Simulation summary

Q: What does r2SCAN give for an O atom (bonded to 3 In and 1 Ga; 3.00 Å from the defect) at interstitial H (charge -1; as H on metal; nearest metals In at 1.8 Å, In at 2.2 Å, In at 2.5 Å, In at 3.0 Å and In at 3.2 Å) in amorphous In-Ga oxide (In:Ga = 2:1) (remark: such values missed their lab check; a learned potential made the glass; usually not the lowest form at this charge; includes a lasting rearrangement of the glass)?
A: The quadrupole coupling C_Q of ¹⁷O is 2.26 MHz and the field-gradient asymmetry η is 0.70.

Q: What does LAK on r²SCAN geometries give for an O atom (bonded to 2 Ga and 1 Zn; 3.25 Å from the defect) at interstitial H (charge -1; as a hydroxyl; nearest metals Ga at 2.4 Å, Ga at 2.5 Å, Zn at 2.6 Å, Zn at 2.7 Å and In at 2.8 Å) in amorphous multicomponent oxide with In, Ga and Zn cations in a mole ratio of 1:3:2 (remark: such values missed their lab check; a learned potential made the glass; metals trap two of the electrons, and in HSE06 such forms are almost never as stable as charge +1)?
A: The quadrupole coupling C_Q of ¹⁷O is 5.06 MHz.